Computed values

TaMo5Pt2 in P-4m2; BEEF-vdW; E_f: -0.14 eV per atom
Si3Te4 in R-3m; LDA (remark: doubtful: it includes the strain energy of another functional's geometry); E_f: 0.05 eV per atom
Y4AgCd in P4/mmm; rSCAN (remark: doubtful: it includes the strain energy of another functional's geometry); E_f: -0.22 eV per atom
K2TlInO4 in P2/m; LDA (remark: doubtful: it includes the strain energy of another functional's geometry); E_f: -1.65 eV per atom
NbMo2C2N in Amm2; r2SCAN; E_f: -0.52 eV per atom
YSc3Al4Ge4 in Cm; HSE06; E_f: -0.67 eV per atom
InGa2P2As in Cm; LAK (remark: doubtful: it includes the strain energy of another functional's geometry); E_f: -0.49 eV per atom
In3AlAs3Sb in R3m; SCAN (remark: doubtful: it includes the strain energy of another functional's geometry); E_f: -0.29 eV per atom
Cs3OI in Pm-3m; r2SCAN+D4; E_f: -1.47 eV per atom
KBrF2 in R-3m; PBEsol; E_f: -1.84 eV per atom
Mo2H in C2/m; RPA@r2SCAN; E_f: 0.17 eV per atom
CdGePAs in I2_12_12_1; LDA; E_f: -0.06 eV per atom